{"compound": "CH3C adsorbed on Mo(110)", "system": "A = 1.12 nm²", "method": "r2SCAN+rVV10//rev-vdW-DF2", "remark": "a forced packing, past saturation", "average formation energy per adsorbate at a coverage of 11.6 nm⁻², relative to gas-phase CH4 and H2 [eV]": 1.98}